{"compound": "AgAu3O2", "space_group": "R-3m", "method": "HSE06@PBE", "calculated energy gap [eV]": 1.64}
{"compound": "PbTiCSe", "space_group": "P3m1", "method": "r²SCAN+rVV10", "DOS within ~0.2 eV of EF [states/eV per atom]": 0.413, "Fermi velocity averaged over the Fermi surface [10⁵ m/s]": 6.216}